Calculated properties

Compound & System & Method & Remark & Result \\
\hline
α-cristobalite SiO2(101) with 4.9 single silanols per nm² & reaction O-GaEt2* + H2O2 → O-GaEt(OEt)* + H2O (oxidant's insertion; following O-H* + GaEt3 → O-GaEt2* + C2H6; the grafted Ga is bonded to one O and one OH of the surface), 1.63 nm² cell & r²SCAN+rVV10 & the saddle covers only a later part of the step & outward dipole change Δμ per cell (TS − initial surface) 0.06 e Å \\
Br/Ge(100)-(2×1) with Br-Ge-Ge-Br dimers & etch step (*Ge)2(*GeBr)GeBr + F2(g) → (*Ge)2GeBrF + *GeBrF (F2 breaking the Ge-Ge dimer bond), supercell cross-section 1.28 nm² & r²SCAN+rVV10 & - & Δμ per cell along the outward normal (final minus initial surface, any gaseous product removed) -0.04 e Å \\